GGA-PBEsol gives tetragonal Ir$_{5}$Au intermetallic in P4/mmm a B$_{0}$ of 327 GPa.
r2SCAN+D4 gives monoclinic MgCdZn$_{2}$S$_{4}$ (magnesium cadmium zinc sulfide) in Cm an electron effective mass of 0.21 m₀.
r²SCAN gives tetragonal YZrZnCd intermetallic in I4/mmm a heat of formation of -0.25 eV/atom.
GGA-PBEsol predicts that V2ZnN in P63/mmc (remark: without LO-TO splitting) has a highest optical phonon frequency at Γ of 672 1/cm.
HSE gives rhombohedral Sc$_{2}$In$_{2}$AlN$_{5}$ (scandium indium aluminum nitride) in R$\bar{3}$m a calculated direct gap E$_{g}$,dir of 3.019 eV.
MVS predicts that orthorhombic KTlGeCl$_{5}$Br in Imm2 has an electron effective mass of 0.51 m₀.
GGA-PBEsol predicts that ZrTi2N in Cmmm (remark: without LO-TO splitting) has a highest optical phonon frequency at Γ of 651 1/cm.
rMGGAC predicts that rhombohedral HfZrRh$_{2}$Sb$_{2}$ (hafnium zirconium rhodium antimonide) in R3m has an electron effective mass of 1.52 m₀.